Computed values

DFT (r2SCAN) predicts that an In atom (bonded to 5 O and 1 H; to 5 O without the defect; 1.79 Å from the defect) at interstitial H (charge -1; as H on metal; nearest metals Zn at 1.7 Å, In at 1.8 Å, Zn at 2.8 Å, In at 2.8 Å and Ga at 2.9 Å) in amorphous-phase InGaZnO4 (remark: such values missed their lab check, which had only other elements; a learned potential made the glass; usually not the lowest form at this charge; the sign means little, as η is near 1) has a ¹¹⁵In nuclear quadrupole coupling constant (C_Q) of -342 MHz and an EFG tensor asymmetry of 0.95.